With LAK on r2SCAN geometries, we obtain for an O atom (bonded to 2 In and 1 Ga; 3.97 Å from the defect) at interstitial H (charge +1; as a hydroxyl; nearest metals Zn at 2.4 Å, In at 2.7 Å, Zn at 2.9 Å, Ga at 3.0 Å and Zn at 3.0 Å) in amorphous InGaZnO4 quenched at 3 K/ps (remark: such values missed their lab check; a learned potential made the glass; includes a lasting rearrangement of the glass) a C_Q(¹⁷O) of 4.88 MHz.